Formula & Space group & Method & Result \\
\hline
Ag$_{4}$La$_{2}$Ca$_{3}$ & P-3m1 & r2SCAN & average Bader volume of Ca 16.6 Å³; average Bader volume of La 28.6 Å³; average Bader volume of Ag 35.9 Å³ \\
Li3BiO4 & P42/mnm & r2SCAN & average Bader volume of Li 3.1 Å³; average Bader volume of Bi 12.3 Å³; average Bader volume of O 14.7 Å³ \\